DFT results

1. YCr4Cm3O12 in Pm: r2SCAN+U theoretical bandgap energy 2.8 eV
2. Br12CoLa7 in R-3: hybrid DFT (HSE06) theoretical bandgap energy 0.6 eV